DFT results

formula  space group  system  method  remark  formation enthalpy [eV]
HfSn2S5Se  P3m1  neutral Hf interstitial, 36-atom cell, from the pure elements  r2SCAN+D3(BJ)  doubtful  -1.81